{"formula": "parawollastonite (calcium metasilicate)", "case": "Si self-interstitial", "xc": "hybrid DFT (HSE06)", "(1-/2-) defect level above the top of the valence band [eV]": 5.75, "(1-/2-) defect level below the bottom of the conduction band [eV]": 0.96}